| compound | symmetry | case | functional | remark | result |
|---|---|---|---|---|---|
| InMnS₃Ti | Cmcm, no. 63 | - | r2SCAN | not the ground state | density of states within about 0.4 eV of the Fermi energy 0.413 states/eV per atom; near-EF spin polarization -45.78 %; largest local magnetic moment (spin contribution) 3.540 Bohr magnetons |
| BaNiRuGe2 | I-4m2 | Fe substituting for Ru, 1 in 5 | PBEsol | - | density of states within about 0.4 eV of the Fermi energy 0.442 states/eV per atom |
| Ti4ZnN3 | P63/mmc | Bi substituting for Ti (6-fold site), 12.5% Bi | r2SCAN | - | density of states within about 0.4 eV of the Fermi energy 0.425 states/eV per atom |
| copper(II) oxide | P4₂/mmc, no. 131 | gallium atom occupying a copper lattice site (Ga_Cu), substitution level 1/16 | HSE06 | - | density of states within about 0.4 eV of the Fermi energy 0.379 states/eV per atom |
| TaVSi | P-62m | neutral V-on-Si antisite (9-fold site), 27-atom cell | r2SCAN | doubtful | density of states within about 0.4 eV of the Fermi energy 0.546 states/eV per atom; near-EF spin polarization -0.35 %; total magnetization of the cell 7.469 Bohr magnetons; largest local magnetic moment (spin contribution) 1.030 Bohr magnetons |
| Sn4SiGe3 | Pmm2 | neutral Sn vacancy (site 4 of 4), 32-atom cell | TM | - | density of states within about 0.4 eV of the Fermi energy 0.227 states/eV per atom |
| B11 AgTi | P4/nmm, no. 129 | cadmium atom occupying a silver lattice site (Cd_Ag), substitution level 1/16 | vdW-DF2 | - | density of states within about 0.4 eV of the Fermi energy 0.739 states/eV per atom |
| PdRuSi₄ | R3̄m, no. 166 | - | r2SCAN | - | density of states within about 0.4 eV of the Fermi energy 0.353 states/eV per atom |
| CoFe₃Ta₂ | R3̄m, no. 166 | neutral cobalt antisite on the iron site (Co_Fe), supercell size: 24 atoms | r2SCAN | - | density of states within about 0.4 eV of the Fermi energy 1.101 states/eV per atom; near-EF spin polarization 7.27 %; total magnetization of the cell 33.63 Bohr magnetons; largest local magnetic moment (spin contribution) 2.524 Bohr magnetons |
| CaP₂Pt₇Sb₂ | I4/mmm, no. 139 | neutral antimony antisite on the platinum site (Sb_Pt) (6-fold site), supercell size: 24 atoms | r2SCAN | doubtful: the average over energy may be far from the value at the Fermi level itself, and can even change the other way | density of states within about 0.4 eV of the Fermi energy 0.349 states/eV per atom |
| S₈Sc₆Zr | Fm3̄m, no. 225 | - | LDA | - | density of states within about 0.4 eV of the Fermi energy 0.535 states/eV per atom |
| GaIr₄Y₄ | C2/m, no. 12 | neutral missing yttrium atom (V_Y) (7-fold site), supercell size: 27 atoms | r²SCAN+SOC | - | density of states within about 0.4 eV of the Fermi energy 0.571 states/eV per atom |